Simulation summary

Within HSE06 on r2SCAN geometries, an H atom (of a hydroxyl; nearest O at 0.967 and 2.32 Å; its O has In at 2.22 Å (which has 6 O), In at 2.24 Å (3 O), Zn at 2.24 Å (5 O)) at interstitial H (charge -1; as a hydroxyl; nearest metals Zn at 2.5 Å, In at 2.5 Å, In at 2.7 Å, Zn at 2.7 Å and Zn at 2.8 Å) in amorphous InGaZnO4 (cooled at 270 K/ps) (remark: such values missed their lab check, which had only other elements; a learned potential made the glass; the structure isn't a minimum in HSE06; it may ionize in a larger cell; metals trap two of the electrons, and in HSE06 such forms are almost never as stable as charge +1; includes a lasting rearrangement of the glass) is found to have a ²H quadrupolar coupling constant (C_Q) of 0.300 MHz and an EFG asymmetry parameter η of 0.04.